At the r2SCAN+D3(BJ)-ATM level, a Bi2SSe2(010) slab in Pnma, No. 62 (d_slab = 6.1 Å) (remark: doubtful: it includes the strain energy of another functional's geometry) shows an E_surf of 0.49 J/m2. At the DFT-PBEsol level, a neutral Zn vacancy (6-fold site) in Zn4SnGeO8 in C2/m (28-atom cell) (remark: doubtful: the moment doesn't fit the electron count, so bands are partly filled on this k-mesh) shows a net spin magnetisation per cell of 1.844 μ_B and a maximum local spin moment of 0.336 μ_B.